Calculations on one adsorbed N atom on an Ir(110) substrate with transition-state theory on PBEsol (remark: the same calculation in r2SCAN+rVV10 missed its lab check on barriers) yield a site-to-site jump frequency per path along the easiest direction at 25 °C of 9.1e-08 s⁻¹, a site-to-site jump frequency per path along the easiest direction at 100 °C of 0.0011 s⁻¹, a site-to-site jump frequency per path along the easiest direction at 250 °C of 48 s⁻¹ and a site-to-site jump frequency per path along the easiest direction at 400 °C of 18000 s⁻¹. Calculations on one Pd adatom on pseudomorphic 2 ML Pd/W(110) with transition-state theory on RPBE with r2SCAN+rVV10's prefactor (remark: not checked against measurements; the added element's arrangement is assumed) yield a site-to-site jump frequency per path along the easiest direction at 25 °C of 620000 s⁻¹, a site-to-site jump frequency per path along the easiest direction at 100 °C of 1.3e+07 s⁻¹, a site-to-site jump frequency per path along the easiest direction at 250 °C of 4.5e+08 s⁻¹ and a site-to-site jump frequency per path along the easiest direction at 400 °C of 3.2e+09 s⁻¹. With transition-state theory on r2SCAN+rVV10, we obtain for a single Mo adatom on monolayer 1T-HfSe2 (remark: this method missed its lab check on barriers; assumes that the spin changes freely along the path) a site-to-site jump frequency per path along the easiest direction at 25 °C of 1.3e-07 s⁻¹, a site-to-site jump frequency per path along the easiest direction at 100 °C of 0.0011 s⁻¹, a site-to-site jump frequency per path along the easiest direction at 250 °C of 36 s⁻¹ and a site-to-site jump frequency per path along the easiest direction at 400 °C of 11000 s⁻¹. Calculations on one adsorbed N atom on an Zr(0001) substrate with transition-state theory on PBEsol (remark: the same calculation in r2SCAN+rVV10 missed its lab check on barriers; the adatom is metastable, as it's lower once it enters or rearranges the surface) yield a site-to-site jump frequency per path along the easiest direction at 25 °C of 2.7 s⁻¹, a site-to-site jump frequency per path along the easiest direction at 100 °C of 960 s⁻¹, a site-to-site jump frequency per path along the easiest direction at 250 °C of 790000 s⁻¹ and a site-to-site jump frequency per path along the easiest direction at 400 °C of 3.3e+07 s⁻¹.